Sc5SiSe4 (I4/m), (100) surface, 17.1 Å film by optB88-vdW -> work function 3.39 eV
Zr4NbC4, (001) slab, roughly 9 angstroms thick, using the ordered phase's crystallographic axes, outermost carbon atoms replaced by germanium by r2SCAN -> work function 4.49 eV
Co3Ni (I4/mmm), (100)-oriented surface, slab thickness = 5.2 Å by r2SCAN -> work function 4.60 eV
FePt5 (P4/mmm), (110)-oriented surface, slab thickness = 7.7 Å by r2SCAN -> work function 5.34 eV
W4Mo2C3 (Cm), (010) surface, 4.5 Å film by PBEsol -> work function 4.40 eV
FeAsTe (P21/c), (001) surface, 11.2 Å film by EV93 -> work function 4.16 eV
Au4Si, (110) film, about 8 Å thick, with Cd for the outermost Au by optB88-vdW -> work function 4.00 eV
YSc2S3 (P-3m1), (11-20) surface, 3.7 Å film by HSE06 -> work function 2.80 eV
Fe5Pt2PdNi2 (Pmmm), (110) surface, 4.3 Å film by HSE06 -> work function 4.60 eV
layered hexagonal MgMoN2, (11-20)-oriented surface, slab thickness = 5.8 Å by LDA -> work function 3.80 eV
Ag3Al (C2/m), (100)-oriented surface, slab thickness = 10.0 Å by r2SCAN+SOC -> work function 4.24 eV
PrCo2Si2 (I4/mmm), (100)-oriented surface, slab thickness = 3.9 Å by MS-PBEl (remark: doubtful) -> work function 3.87 eV